r2SCAN+U run on KLi2CrF6 (space group P-31m) finished: theoretical minimum direct band gap = 4.37 eV
r2SCAN+rVV10 fit to orders, mean field run on CsFeO2 (space group I-42d, No. 122), transition: Néel finished: T_N^MF (total-energy mapping) = 1968 K
HSE06 run on K2Cu2GeS4 (space group C222) finished: theoretical minimum direct band gap = 2.45 eV, calculated density = 3.17 g/cm3, signed distance to the hull of all other phases (positive above) = 57 meV/atom
r2SCAN+rVV10 run on EuO3P (space group P-3m1, No. 164) finished: calculated density = 5.59 g/cm3, signed distance to the hull of all other phases (positive above) = 181 meV/atom, E_coh = 5.69 eV/atom
r2SCAN run on Pb2Zr (space group P6222, No. 180) finished: bulk modulus K = 80 GPa
r2SCAN+rVV10 run on Br6InLuRb2 (space group P1, No. 1) finished: atomic volume = 35.6 Å3/atom
HSEsol run on Br2O2Sr2Zn (space group P-3m1, No. 164) finished: theoretical minimum direct band gap = 3.10 eV, calculated density = 3.94 g/cm3, signed distance to the hull of all other phases (positive above) = 217 meV/atom
r2SCAN+U+rVV10 run on Cl4CsTi (space group P4/mmm, No. 123) finished: atomic volume = 31.4 Å3/atom
PBE with spin-orbit coupling in second variation run on Fe2NiPt (space group P4/mmm, No. 123) finished: magnetocrystalline anisotropy energy density K calculated with PBE = 7.92 MJ/m³, MAE per magnetic atom (PBE) = 0.838 meV, m_orb of the most magnetic atom (PBE) = 0.066 μ_B
HSEsol run on Ba2LuO3F (space group Pnma) finished: E_form = -3.38 eV/atom
r2SCAN+rVV10 run on cesium sulfide (space group Fm-3m, No. 225) finished: E_form = -1.26 eV/atom [experiment: Cs2S (Pnma): formation enthalpy -87 kcal/mol (298 K)]
r2SCAN run on Al4Ba3 (space group Immm, No. 71) finished: max. atomic moment = 0.05 μ_B, spontaneous magnetization = 0.03 T, magnitude of the spin polarisation of the Fermi-level density of states = 3 %, FM stabilisation energy against the most favourable competing order = 3 meV per magnetic atom
r2SCAN run on HgPt2S3 (space group P-3m1, No. 164) finished: calculated density = 9.80 g/cm3, signed distance to the hull of all other phases (positive above) = -1 meV/atom, E_coh = 3.89 eV/atom, Fermi-level density of states = 0.10 per eV per atom
r2SCAN run on Au3BiF6 (space group Im-3m, No. 229) finished: total magnetic moment per atom = 0.00 μB/atom
PBE run on GdMgTl (space group P63/mmc, No. 194) finished: atomic volume = 26.2 Å3/atom
r2SCAN run on CrCsI5K (space group P42mc, No. 105) finished: max. atomic moment = 3.01 μ_B, spontaneous magnetization = 0.09 T, FM stabilisation energy against the most favourable competing order = 1 meV per magnetic atom